DFT results

[r2SCAN] titanium diboride [P6/mmm, hexagonal], migration of the fluorine interstitial (remark: not checked against measurements): activation barrier for 3D migration neglecting zero-point vibrational energy = 2.36 eV, zero-point-corrected energy barrier to three-dimensional migration = 2.33 eV
[r2SCAN+rVV10 on rescaled r2SCAN geometries] tantalum hemicarbide [P-3m1, trigonal], migration of the nitrogen interstitial (remark: not checked against measurements): activation barrier for 3D migration neglecting zero-point vibrational energy = 4.03 eV, migration energy Em for three-dimensional diffusion including r2SCAN ZPE = 4.01 eV
[r2SCAN] dititanium nitride [P4_2/mnm, tetragonal], migration of the chlorine interstitial, stable configuration: substitutional Cl on the N sublattice plus the ejected N atom (remark: not checked against measurements; the lowest interstitial has a host atom off its site, which may take a high barrier to reach; in the undisturbed crystal it would dissolve less, bind to vacancies more strongly and perhaps move faster; reaching this path from the most stable site may cost more): activation barrier for 3D migration neglecting zero-point vibrational energy = 2.74 eV, zero-point-corrected energy barrier to three-dimensional migration = 2.74 eV
[r2SCAN] RhAl [Pm-3m], Ar migration by the interstitial mechanism (remark: not checked against measurements; the small cell strains the interstitial, raising its energy; the small cell strains the saddle, raising its energy; a lower path may have been missed): activation barrier for 3D migration neglecting zero-point vibrational energy = 0.25 eV, zero-point-corrected energy barrier to three-dimensional migration = 0.23 eV
[r2SCAN] N6Ta5 [P6_3/mcm, hexagonal], migration of the hydrogen interstitial (remark: not checked against measurements; the real crystal is probably full of vacancies, unlike this ideal one): activation barrier for 3D migration neglecting zero-point vibrational energy = 2.83 eV, zero-point-corrected energy barrier to three-dimensional migration = 2.78 eV
[PBEsol on rescaled r2SCAN geometries] VC [Fm-3m], O migration by the interstitial mechanism, at rest O takes a site of C and pushes that atom out (remark: not checked against measurements; run without spin, though r2SCAN would give the crystal moments; a lower path may have been missed): activation barrier for 3D migration neglecting zero-point vibrational energy = 3.83 eV, migration energy Em for three-dimensional diffusion including r2SCAN ZPE = 3.83 eV
[r2SCAN+rVV10 on rescaled r2SCAN geometries] molybdenum phosphide [P-6m2, hexagonal], migration of the carbon interstitial (remark: not checked against measurements): activation barrier for 3D migration neglecting zero-point vibrational energy = 1.84 eV, migration energy Em for three-dimensional diffusion including r2SCAN ZPE = 1.83 eV
[r2SCAN] ruthenium oxide [P4_2/mnm, tetragonal], migration of the chlorine interstitial, stable configuration: substitutional Cl on the O sublattice plus the ejected O atom (remark: not checked against measurements; run without spin, though r2SCAN would give the crystal moments; an unconverged hop may be higher; reaching this path from the most stable site may cost more): activation barrier for 3D migration neglecting zero-point vibrational energy = 1.02 eV, zero-point-corrected energy barrier to three-dimensional migration = 1.00 eV
[PBEsol on rescaled r2SCAN geometries] titanium [P6_3/mmc, hexagonal], migration of the phosphorus interstitial (remark: not checked against measurements; reaching this path from the most stable site may cost more): activation barrier for 3D migration neglecting zero-point vibrational energy = 0.79 eV, migration energy Em for three-dimensional diffusion including r2SCAN ZPE = 0.76 eV
[PBEsol on rescaled r2SCAN geometries] vanadium [Im-3m, cubic], migration of the boron interstitial (remark: the same calculation in r2SCAN missed its lab check on diffusivities; run without spin, though r2SCAN would give the crystal moments): activation barrier for 3D migration neglecting zero-point vibrational energy = 0.53 eV, migration energy Em for three-dimensional diffusion including r2SCAN ZPE = 0.50 eV
[r2SCAN] iridium monosilicide [Pnma, orthorhombic], migration of the phosphorus interstitial, stable configuration: substitutional P on the Si sublattice plus the ejected Si atom (remark: not checked against measurements; the lowest interstitial has a host atom off its site, which may take a high barrier to reach; in the undisturbed crystal it would dissolve less, bind to vacancies more strongly and perhaps move faster; one hop wasn't confirmed by a DFT saddle, so a barrier may be higher): activation barrier for 3D migration neglecting zero-point vibrational energy = 1.73 eV, zero-point-corrected energy barrier to three-dimensional migration = 1.72 eV
[RPBE on rescaled r2SCAN geometries] AlMo3 [Pm-3n, cubic], migration of the helium interstitial (remark: not checked against measurements): activation barrier for 3D migration neglecting zero-point vibrational energy = 0.21 eV, migration energy Em for three-dimensional diffusion including r2SCAN ZPE = 0.20 eV
[r2SCAN+rVV10 on rescaled r2SCAN geometries] palladium silicide [P-62m, hexagonal], migration of the chlorine interstitial, via a kick-out step in which Cl replaces a lattice Pd atom (remark: not checked against measurements; the whole cell distorts at a saddle, so it may depend much on the cell's size; the small cell strains the saddle, raising its energy; one hop wasn't confirmed by a DFT saddle, so a barrier may be higher; a lower path may have been missed): activation barrier for 3D migration neglecting zero-point vibrational energy = 2.34 eV, migration energy Em for three-dimensional diffusion including r2SCAN ZPE = 2.33 eV
[PBEsol on rescaled r2SCAN geometries] hafnium [P6_3/mmc, hexagonal], migration of the fluorine interstitial (remark: not checked against measurements): activation barrier for 3D migration neglecting zero-point vibrational energy = 1.39 eV, migration energy Em for three-dimensional diffusion including r2SCAN ZPE = 1.40 eV
[RPBE on rescaled r2SCAN geometries] ruthenium monosilicide [Pm-3m, cubic], migration of the argon interstitial, stable configuration: substitutional Ar on the Si sublattice plus the ejected Si atom (remark: not checked against measurements; the small cell strains the interstitial, raising its energy; the small cell strains the saddle, raising its energy): activation barrier for 3D migration neglecting zero-point vibrational energy = 1.50 eV, migration energy Em for three-dimensional diffusion including r2SCAN ZPE = 1.48 eV
[RPBE on rescaled r2SCAN geometries] tantalum metal [P4_2/mnm, tetragonal], migration of the hydrogen interstitial (remark: the same calculation in r2SCAN missed its lab check on activation energies): activation barrier for 3D migration neglecting zero-point vibrational energy = 0.48 eV, migration energy Em for three-dimensional diffusion including r2SCAN ZPE = 0.48 eV
[PBEsol on rescaled r2SCAN geometries] pentatitanium trisilicide [P6_3/mcm, hexagonal], migration of the hydrogen interstitial (remark: not checked against measurements): activation barrier for 3D migration neglecting zero-point vibrational energy = 1.43 eV, migration energy Em for three-dimensional diffusion including r2SCAN ZPE = 1.45 eV
[PBEsol on rescaled r2SCAN geometries] platinum [Fm-3m, cubic], migration of the helium interstitial (remark: not checked against measurements; run without spin, though r2SCAN would give the crystal moments; in at least one functional the barrier is too small to resolve): activation barrier for 3D migration neglecting zero-point vibrational energy = 0.02 eV, migration energy Em for three-dimensional diffusion including r2SCAN ZPE = -0.01 eV
[r2SCAN] cobalt monosilicide [P2_13, cubic], migration of the helium interstitial (remark: not checked against measurements): activation barrier for 3D migration neglecting zero-point vibrational energy = 0.27 eV, zero-point-corrected energy barrier to three-dimensional migration = 0.25 eV
[r2SCAN] titanium disilicide [Cmcm, orthorhombic], migration of the sulfur interstitial, via a kick-out step in which S replaces a lattice Si atom (remark: not checked against measurements; an unconverged hop may be higher): activation barrier for 3D migration neglecting zero-point vibrational energy = 1.36 eV, zero-point-corrected energy barrier to three-dimensional migration = 1.33 eV
[PBEsol on rescaled r2SCAN geometries] dimolybdenum carbide [Pbcn, orthorhombic], migration of the boron interstitial (remark: not checked against measurements): activation barrier for 3D migration neglecting zero-point vibrational energy = 2.88 eV, migration energy Em for three-dimensional diffusion including r2SCAN ZPE = 2.86 eV
[r2SCAN] AlCTa2 [P6_3/mmc, hexagonal], migration of the chlorine interstitial (remark: not checked against measurements): activation barrier for 3D migration neglecting zero-point vibrational energy = 6.48 eV, zero-point-corrected energy barrier to three-dimensional migration = 6.49 eV
[r2SCAN+rVV10 on rescaled r2SCAN geometries] niobium mononitride [P-6m2, hexagonal], migration of the carbon interstitial, stable configuration: substitutional C on the N sublattice plus the ejected N atom (remark: not checked against measurements): activation barrier for 3D migration neglecting zero-point vibrational energy = 2.86 eV, migration energy Em for three-dimensional diffusion including r2SCAN ZPE = 2.82 eV
[r2SCAN] niobium trialuminide [I4/mmm, tetragonal], migration of the chlorine interstitial (remark: not checked against measurements): activation barrier for 3D migration neglecting zero-point vibrational energy = 1.12 eV, zero-point-corrected energy barrier to three-dimensional migration = 1.11 eV